Computed values

| Compound | Theory | Shortest N-Cu distance (adsorbate N, surface Cu) [Å] | Shortest Si-Cu distance (adsorbate Si, surface Cu) [Å] | Maximum C–N bond distance in the adsorbate [Å] | Length of the C–C bond in the adsorbed state [Å] | r(N–Si) within the adsorbate [Å] | r(Si–H) within the adsorbate [Å] |
|---|---|---|---|---|---|---|---|
| SiH2N(C(CH3)(NCH3))(CH3) adsorbed on the Cu(111) surface | rev-vdW-DF2 | 2.07 | 2.41 | 1.47 | 1.51 | 1.82 | 1.50 |